First-principles data

chlorine on the Ni sublattice at the Σ3 (111)[1-10] symmetric tilt grain boundary in NiAl with the CsCl structure (solute concentration per unit boundary area: 3.52 nm⁻²) was studied in PBEsol + Landauer transport (remark: the same calculation in r2SCAN missed its lab check on pure metals' clean boundaries; the solute changed the boundary's structure; may not be converged), where its added area-specific resistance vs. the undoped boundary equals 1.14 fΩ m², its specific resistance (resistance × area) equals 1.82 fΩ m², its electron reflection coefficient R (mean) equals 66.4 % and its Landauer conductance per unit cross-sectional area equals 0.3649 ×10¹⁵ S/m².